Calculated properties

The reaction Al-O + NH3 → Al-NH2 + H-O of one molecule with one Al-O bond in Al₃O₃N (amorphous) (at one 1.98 Å bond picked for a low transition state, with the attacked Al bonded to 4 O and 1 N, and the leaving O to 3 Al at angles of 89° and 138° to the bond, before the molecule comes) was studied in r²SCAN+rVV10 (remark: a learned potential made the glass), where its Bader effective charge of the Al being attacked equals 2.49 e and its Bader effective charge of the departing O atom equals -1.67 e.